RbLi2InBr4Cl2 [P-1] / HSE06 (remark: doubtful: it includes the strain energy of another functional's geometry) / energy relative to the composition-weighted average of RbLi₂InCl₆ and RbLi₂InBr₆ in their R-3 forms 0.182 meV atom⁻¹
RbLi₂InBr₅Cl [P1] / HSE06 (remark: doubtful: it includes the strain energy of another functional's geometry) / energy relative to the composition-weighted average of RbLi₂InCl₆ and RbLi₂InBr₆ in their R-3 forms 1.042 meV atom⁻¹